According to r²SCAN+D4, Hg2AsOF5 (Pm) has a calculated density of 6.32 g/cm³ and a signed distance to the hull of all other phases (positive above) of -23 meV per atom. According to HSE06, Y2CI2 (P-3m1) has a computed minimum direct band gap of 1.60 eV.